Simulation summary

[r²SCAN with the gap of HSE06, with independent particles] Sr4Al6MoO16 (space group I-4m2, No. 119): largest principal refractive index at 532 nm = 1.67
[r²SCAN with the gap of HSE06, with independent particles] Zn3Al2Te6 (space group R3): largest principal refractive index at 532 nm = 3.06